First-principles data

Al4CO4 in Cmc21, Mg on Al's site, site 4a at 0 0.06 0
functional: r2SCAN with HSE06 band edges
remark: further charges may be stable
emission width at 300 K (electron capture at charge 0): 0.65 eV

ScYS3 in Pnma, (100)-oriented surface, top layer 2 S, then Y
functional: r2SCAN
tensile surface stress averaged over directions: 0.7 N/m

B20 MnSi, V_{Si}^× center, Si-rich
functional: r2SCAN
formation energy: 2.10 eV

AlCuCOCl4 in P-1, (010)-oriented surface, top layer a half-occupied layer of Cl, then O
functional: r2SCAN+rVV10
tensile surface stress averaged over directions: 0.0 N/m

MoHfN2 in Pnma, dilute O_{N} center
functional: r2SCAN
heat of solution at saturation: 1.96 eV
change of volume: 0.9 Å³ per solute atom

PdZnF6 in R-3
functional: r2SCAN
formation energy: -1.90 eV per atom

zircon VScO4, (110)-oriented surface, top layer 2 O, then ScV
functional: r2SCAN
surface energy: 0.85 J/m²

La2Cu2GeSi in P-6m2, (0001) surface, ending in CuGe over La
functional: r2SCAN
work function: 5.01 eV

α-quartz GeO2, N–vacancy pair moving on the O sublattice, charge state -1
functional: HSE06
remark: At the highest saddle the closed shell isn't the lowest electronic state; this method missed its lab check
migration barrier (in all three dimensions): 3.69 eV

ZrHf2N4 in Cmcm, (011)-oriented surface, top layer N, then N, Hf, N, Zr and Hf
functional: r2SCAN
outer atoms move out from slab middle (N): -1.88 Å

β-Ga2O3 in C2/m, F_{O}-O_{i} pair
functional: HSE06
remark: F_O–O_i(0) has rearranged away from the named sites
binding energy (positive if they attract) (between neutral defects): 1.89 eV

ZnTe in P63mc, In on Zn's site, site 2b at 1/3 2/3 0.75, in the growth that favours it most
functional: r2SCAN+rVV10 with HSE06 band edges
formation energy with Fermi level at valence band top (charge +1): -0.61 eV
formation energy with Fermi level at valence band top (charge -1): 2.84 eV

MoLa2CaO6 in P21/c, (001)-oriented surface, top layer 2 O, then CaMo, from the bulk band edges
functional: r2SCAN+U
ionization energy: 3.82 eV

Fe3Zr2Si in P63/mmc, (0001)-oriented surface, top layer a half-occupied layer of Si, then Zr
functional: r2SCAN
moment within spheres of topmost atoms (Zr): 0.61 μB

polar orthorhombic HfO2, In diffusing interstitially, charge state +3
functional: HSE06
remark: r2SCAN's barrier changed by +0.53 eV from the smaller supercell to the larger, so it may not be converged in the cell's size; r2SCAN's value in the smaller cell, where this and the later corrections are taken, differs from the larger cell's by 0.53 eV; this method missed its lab check
migration barrier (along [0 0 1]): 2.27 eV

AlCoPu in Amm2, (010)-oriented surface, top layer Pu, then Co
functional: r2SCAN
tensile surface stress averaged over directions: 0.9 N/m

chalcopyrite Ga2AsP in I-42d
functional: r2SCAN with HSE06 band edges
p type limit above valence band: -0.74 eV
n type limit below conduction band: 0.03 eV

ordered Mg0.5Zn0.5S in P-4m2, V_{S}^× center, S-rich
functional: r2SCAN
unrelaxed formation energy: 4.74 eV
change of net moment: 0.0 μB

hexagonal GaN, Mn_{Ga}-S_{N} pair
functional: r2SCAN
transition level above valence band (+2/+1): 0.24 eV
transition level above valence band (+1/0): 1.02 eV

C15 Fe2Sc, (111)-oriented surface, top layer a half-occupied layer of Fe, then Sc
functional: r2SCAN
work function: 3.14 eV

CuGeAsSe in R3m, (0001)-oriented surface, top layer Cu, then Se and, on the other side, top layer As, then Ge
functional: r2SCAN
mean surface energy: 0.37 J/m²
mean tensile surface stress averaged over directions: -0.1 N/m

MgSr2Sb2 in Cmc21, Sr_{i} center, in the growth that favours it most
functional: r2SCAN+rVV10 with HSE06 band edges
formation energy with Fermi level at valence band top (charge +2): -0.64 eV
formation energy with Fermi level at valence band top (charge +1): 0.64 eV
formation energy with Fermi level at valence band top (charge 0): 1.98 eV

Bi2O2S in I4/mmm, V_{S} center
functional: HSE06
remark: further charges may be stable; By its imaginary polar vibration the perfect crystal would distort at 0 K, and these numbers are for the undistorted form
transition level above valence band (+2/+1): 1.55 eV
transition level below conduction band (+2/+1): 0.00 eV
transition level above valence band (+1/0): 1.55 eV
transition level below conduction band (+1/0): 0.00 eV

Fe4U3Ge4 in Immm, (001)-oriented surface, top layer U, then 2 Fe
functional: r2SCAN
work function: 2.84 eV

Bi3O2Se3 in I4/mmm, (100) surface, ending in Bi3O2Se3 over Bi3O2Se3
functional: r2SCAN+rVV10
outer atoms move out from slab middle (O): -0.23 Å

Ni3Mo2O11Te in C2/m, (110)-oriented surface, top layer O, then Ni, O (out of MoO2), MoO (out of MoO2), O and O, from the bulk band edges
functional: r2SCAN+U
ionization energy: 6.70 eV

2H-MoSe2, W_{Mo} center, in the growth that favours it most
functional: r2SCAN+rVV10 with HSE06 band edges
remark: further charges may be stable; The perfect crystal gains by a distortion that a defect or a carrier set off in another calculation, so it is probably unstable at 0 K, and these numbers are for the undistorted form
formation energy with Fermi level in mid gap: 0.05 eV

SiS2-type BeI2, Cu_{i} center
functional: r2SCAN+rVV10 with HSE06 band edges
zero phonon line (hole capture at charge -1): 2.70 eV
relaxation energy (hole capture at charge -1): 0.69 eV
mean phonon energy (hole capture at charge -1): 37 meV
classical barrier to nonradiative capture (hole capture at charge -1): 1.45 eV
emission peak if radiative (hole capture at charge -1): 2.01 eV
emission width at 300 K (hole capture at charge -1): 0.48 eV

AlGaCu2Te4 in I-4
functional: r2SCAN+rVV10 with HSE06 band edges
p type limit above valence band: -0.35 eV
n type limit below conduction band: 0.87 eV

AgLa3O6 in P2/m, Eu_{La} center, site 2n at 0.39 0.5 0.23, in equilibrium with the phases into which the crystal would decompose
functional: r2SCAN with HSE06 band edges
remark: further charges may be stable
formation energy with Fermi level in mid gap: 0.18 eV

ordered Mg0.25Hg0.75Te in P-43m, Te_{Hg} center, in the growth that favours it most
functional: r2SCAN+rVV10 with HSE06 band edges
formation energy with Fermi level in mid gap: 1.57 eV

AlHo2Si2 in Immm, (001)-oriented surface, top layer Ho, then AlSi2
functional: r2SCAN
outer atoms move out from slab middle (Ho): -0.16 Å